Computed values

compound	symmetry	system	method	remark	result
the gas-phase dissociative ionization e⁻ + Ga(tBu)2 → Ga(tBu) + tBu⁺ + 2 e⁻	-	-	B2GP-PLYP-D3(BJ)//ωB97X-D3(BJ)	not checked against measurements	thermochemical threshold energy at 0 K 7.73 eV
amorphous SiBCN with 8% H (modelled as Si28B24N54C8H10)	-	reaction Si-N + H2O → Si-OH + H-N of one molecule with one Si-N bond, at one 1.74 Å bond picked as typical, with the attacked Si bonded to 4 N, and the leaving N to 1 B and 2 Si at angles of 116° and 121° to the bond	PBE0-D3(BJ) on r2SCAN+rVV10 geometries	the glass is a bond-switching model; this glass's gap and easiest reactions may be those of defects; the attacked bond doesn't fully break	computed gap of the cell at Γ (at the transition state) 4.16 eV; computed gap of the cell at Γ (in the product) 4.18 eV
Re(0001) with 1.0 F/nm² on the terrace	-	etch step *ReF2 + *F → ReF3(g) (the Re is an adatom, and takes F from the terrace), 1.05 nm² supercell	RPBE//r2SCAN+rVV10	not checked against measurements	reaction energy (to the adsorbed products, before desorption) -0.05 eV
(101) surface of α-cristobalite SiO2 with 4.9 Q³ silanols/nm²	-	band of the C-C stretch of CH bonded to two C (mixed with the bend of CH bonded to two C; the 2nd highest in wavenumber of 4 such; one mode per cell) at the reacting site after the step O-H* + SiPh(OMe)3 → O-SiPh(OMe)2* + MeOH, 1.6 nm² surface cell	rev-vdW-DF2	such values missed their lab check in r2SCAN+rVV10; the product may have lower forms	harmonic wavenumber 1334 cm-1
excess Ru atom in non-crystalline GeSe2	-	total charge +1, E_F halfway between the band edges, sample mean over cells with the metal at each cell's lowest-energy site	HSE06 on r2SCAN geometries	not checked against measurements; a learned potential made the glass; the guest binds to a flaw of the glass in some cells; an electronic state is unsure	solution energy (against a free Ru atom) -5.64 eV
4-formula-unit perovskite SrTiO3 cell containing 1 La and 1 Li in place of Sr atoms	-	minimum-energy configuration among those sampled, fully optimized, Cm symmetry, a ≤ b ≤ c in pseudocubic notation	PBEsol on r2SCAN+rVV10 geometries	this method missed its lab check	optical permittivity along a 5.97; optical permittivity along b 5.80; optical permittivity along c 5.74
Pca2_1 ZrO2 (101) slab in vacuum (8 cation layers)	-	polar axis c, with 1 × (O²⁻ added on the positive face and O²⁻ taken off on the negative face) per 37 Å² cell	HSE06 on r2SCAN+rVV10 geometries	not checked against measurements	energy of the crystal that it was cut from relative to the bulk monoclinic (P21/c) phase 62.7 meV per cation; vacuum level at the polarization's positive face minus that at its negative face 1.34 eV; change in ionisation energy from the bare film (from the bulk band edge, mean of both faces) -0.72 eV
clean 2×1 Si(001) with all top-layer sites occupied by germanium	-	reaction AsH3(g) → AsH2* + H* (dissociative adsorption) at the two atoms of one dimer (bare Ge and bare Ge), 2.36 nm² supercell	HSE06-D3(BJ)//r2SCAN+rVV10	not checked against measurements	adsorption energy before reaction (negative if bound) -1.03 eV; reaction energy (from the separated reactants to the product) -1.90 eV
non-crystalline In–Ga–Zn oxide with [In]:[Ga]:[Zn] = 4:2:3	-	Ga atom (bonded to 4 O at 1.80 to 1.89 Å) (the lower in coupling of 2 such), undefected host, quenched structure no. 2	LAK on r2SCAN geometries	such values missed their lab check; a learned potential made the glass	quadrupole coupling C_Q of ⁷¹Ga 15.5 MHz
perovskite compound NaTaO3	-	(001) film at +3% biaxial strain, space group Cc, pseudocubic axes a ≤ b	r2SCAN+rVV10	not checked against measurements	lattice constant a 3.983 Å; lattice constant b 3.983 Å; lattice constant c 3.829 Å; volume per formula unit 60.76 Å³; mean bond angle at the anions that join octahedra 159.7 degrees; largest deviation of a cell angle from 90° 0.1 degrees
cubic aluminium antimonide	F-43m	Se_Sb at the (111) intrinsic stacking fault, net charge +1 e	r2SCAN (VASP)	not checked against measurements; uncertain by about 0.005 eV from the potential step across the fault	segregation energy (on the site nearest the fault plane, negative if bound, from the side of the polar fault on which the guest's energy is lower) 0.005 eV; segregation energy (on the lowest site near the fault, negative if bound, from the side of the polar fault on which the guest's energy is lower) 0.004 eV
an extra Al atom in amorphous Zn2SiO4	-	charge +1, mean over cells	RPA on r2SCAN's orbitals	not checked against measurements; a learned potential made the glass; charge or spin leaves the guest in some cells; from 1 of 2 cells	change from r2SCAN in the barrier to migrate 10 Å from its lowest site 0.16 eV
α-gold monoselenide	-	r2SCAN-optimized geometry with lattice parameters b < c < a	r2SCAN with spin–orbit coupling	without dispersion, so weakly bound layers or chains may lie too far apart	mean Fermi velocity 4.47 ×10⁵ m/s
dissociation of adsorbed HN(CH3)2 into adsorbed N(CH3)2 and H on the Co/Si-terminated CoSi(100) surface	-	-	RPBE//rev-vdW-DF2	-	activation barrier from the adsorbed reactant 1.30 eV; energy of the transition state relative to the gas-phase reactant 0.64 eV
gas-phase reaction WOBr3 → WBr3 + O	-	-	ωB97M(2)//PBE0-D3(BJ)	not checked against measurements	reaction enthalpy at 298 K 697.4 kJ/mol
wurtzite AlN with Ca on 16.7% of the cation sites and Hf on 16.7% of the cation sites	-	(0001) film at +1% biaxial strain, one quasi-random Al32Ca8Hf8N48 cell, single domain	GGA-PBEsol	not checked against measurements	piezoelectric constant e33 2.11 C/m²; piezoelectric constant e31 -0.66 C/m²; piezoelectric constant e15 -0.26 C/m²; piezoelectric constant e31,f of a clamped film -1.92 C/m²